First-principles data

r2SCAN gives BaScSe2F (space group P4/mmm) a shortest Sc–F distance of 2.08 Å, a shortest Sc–Se distance of 2.68 Å and a shortest Ba–Se distance of 3.39 Å.
r2SCAN predicts that HfVB4 (space group P6/mmm) has a mean Bader effective charge Q_B of Hf of 1.65 e, a mean Bader effective charge Q_B of V of 1.33 e and a mean Bader effective charge Q_B of B of -0.74 e.
r2SCAN+SOC gives AgInGeTe4 (space group I-4) a valence-band split-off energy of 0.72 eV, a valence-band spin splitting of 0.00 meV, a linear spin-splitting coefficient for holes of 0.30 eV Å and a conduction band spin-splitting energy of 0.00 meV.
r2SCAN gives CaZnOSe (space group P63mc) a Bader volume averaged over Ca sites of 13.3 Å³, a Bader volume averaged over Zn sites of 13.2 Å³, a Bader volume averaged over O sites of 17.8 Å³ and a Bader volume averaged over Se sites of 30.5 Å³.